Simulation summary

r2SCAN on HSE06 geometries gives the Y–C complex (YAl–CO) in α-Al2O3 (charge +1, spin 1/2, about C1 symmetry, nucleus: Al with 6 O at 1.84 to 1.97 Å, 2.88 Å from the atom with the most spin) (remark: a lower, rearranged state exists) a ²⁷Al quadrupolar coupling constant of 4.14 MHz and a Voronoi spin population of the atom of 0.006 electrons. HSE06 gives a Sn substitutional on Al (SnAl) in wurtzite AlN (P6_3mc) (charge 0, spin 1/2, about Cs symmetry, nucleus: Al with 4 N at 1.89 to 1.90 Å, 5.22 Å from the atom with the most spin) (remark: this charge is never the stable one) a ²⁷Al quadrupolar coupling constant of 1.82 MHz, an asymmetry of the EFG tensor of 0.15, a Voronoi spin population of the atom of 0.003 electrons, a Ns↑ − Ns↓ in the atom's PAW sphere of 0.001 electrons and a local p-channel spin population (PAW-sphere projection) of 0.001 electrons.